Simulation summary

ωB97M-V/SMD//B3LYP-D4 gives the aqueous cleavage of the Si-N bond of Si(OH)3-NH2 (a cluster model of silicon nitride) by acid hydrolysis with H3O⁺ (3 further explicit waters, etchant at 1 mol/L, associative path) (remark: this method missed its lab check; ωB97M-V's Si-N barriers are far below those from measured etch rates) a gas-phase electronic energy term in the Gibbs free energy barrier ΔG‡ at 25 °C of 29.0 kJ/mol, an implicit solvation contribution to the free energy barrier at 25 °C of 4.8 kJ/mol, a ΔZPVE term in ΔG‡ (25 °C) of -6.4 kJ/mol, a ΔH‡_thermal (25 °C, excl. ZPE) of -2.2 kJ/mol and an activation entropy term −TΔS‡ at 25 °C of 3.7 kJ/mol. r2SCAN + Boltzmann transport with a constant mean free path gives hexagonal YZnAl (P6$_3$/mmc) (r2SCAN structure) (remark: this method missed its lab check; the bands' parts of the mean Hall coefficient nearly cancel, so unequal scattering could change even its sign) a 295 K Hall concentration (unsigned, from the mean Hall coefficient) of 3.27 ×10²² cm⁻³ and a ratio of Hall mobility to mean free path (in nm) at 295 K of 1.23 cm²/(V s). a collision-limit estimate on r2SCAN-D4//PBE0-D3(BJ) gives the gas-phase reaction PbH3 → PbH2 + H (remark: not checked against measurements) a log10(k∞,max/s⁻¹) at 200 °C of 0.0, a log10(k∞,max/s⁻¹) at 300 °C of 2.8 and a log10(k∞,max/s⁻¹) at 400 °C of 4.8. HSE06 predicts that Cr$_{\mathrm{Ga}}$ in beta-Ga$_2$O$_3$ (charge +1, spin 1, on the Ga site with 6 O at a mean 2.00 Å, about Cs symmetry, nucleus: Cr with 6 O at 1.85 to 2.02 Å, part of the defect and with the most spin) (remark: transition-metal guests' couplings missed their lab check; the orbital term is left out, and may be large) has a smallest-magnitude principal value of the ⁵³Cr hyperfine tensor of 9.90 MHz, a ⁵³Cr principal hyperfine coupling constant (intermediate in magnitude) of 33.7 MHz, a largest-magnitude principal HFCC A$_{ii}$(⁵³Cr) of 42.5 MHz and a core-electron part of the ⁵³Cr isotropic HFCC of 58.3 MHz.